According to r2SCAN meta-GGA, ditungsten nitride [P63/mmc] has a Bader volume averaged over W sites of 13.7 Å^3 and a Bader volume averaged over N sites of 8.9 Å^3.
At the r2SCAN meta-GGA level, SrNi2In9 [P6/mmm] shows a lightness in the CIE L*a*b* color space of 86, an a* of 1, a b* of 1 and a chroma (C*ab) of 2.
At the r²SCAN+U level, Eu2SeI2 [R-3m] shows a mean Eu spin magnetic moment including the spin polarization it induces of 6.97 μ_B.
At the r2SCAN meta-GGA level, CoFeGeSi [P21] shows a DOS(EF) of 0.30 per eV per atom.
According to r2SCAN meta-GGA, Cr2AsSe [P-6m2] has a free-carrier plasma energy without interband screening of 2.62 eV, a lowest bare plasma energy over all polarisations of 2.36 eV, an energy of the lowest plasmon mode of 19.39 eV, a solar absorptance of an opaque sample of 59 %, a luminous transmittance of a 10 nm thick film of 41 % and a hyperbolic spectral bandwidth Δ(ħω) of 0.00 eV.
At the r2SCAN meta-GGA level, PaCu2Ba2S5 [C2/m] shows an absolute value of the spin moment μS at the Pa site (SOC included) of 0.64 μ_B.
According to r2SCAN meta-GGA, InNi2Tm2 [Cmmm] has a number of 5p electrons per indium atom in filled states of 2.3 and a mean energy of the filled indium 5p states measured from the Fermi level of -2.26 eV.
According to r2SCAN meta-GGA, InNi4Y [Cmmm] has a zz component of the Y electric-field-gradient tensor in its principal axis system of 7.12 ×10²¹ V/m², an Y quadrupolar asymmetry parameter ηQ of 0.77, a zz component of the In electric-field-gradient tensor in its principal axis system of -13.2 ×10²¹ V/m², an In quadrupolar asymmetry parameter ηQ of 0.39, an In quadrupolar coupling magnitude of 247 MHz and a max. NQR freq. (In) of 40.6 MHz.
At the r2SCAN meta-GGA level, AlGa4Pt3La2 [P-4m2] shows a free-carrier plasma energy without interband screening of 4.37 eV, a lowest bare plasma energy over all polarisations of 2.69 eV, an energy of the lowest plasmon mode of 13.83 eV, a plasmonic FOM (−Re ε/Im ε) at 633 nm of 0.29, a solar absorptance of an opaque sample of 40 % and a luminous transmittance of a 10 nm thick film of 30 %.
According to HSE06 hybrid DFT, CrCdCs2Cl6 [I4/mmm] has a largest magnitude of the magnetisation integrated over one Cr-centred atomic sphere of 3.46 μ_B.
At the r²SCAN+rVV10 level, C7H8N6O2S [P-1] shows an effective electron mass at 6° to the a direction of 4.1 m0 and an electron effective mass at 15° from the normal to the ac plane of 12 m0.
According to r2SCAN meta-GGA, Cu2Pd8Zr [C2/m] has a ΔHf of -0.36 eV per atom.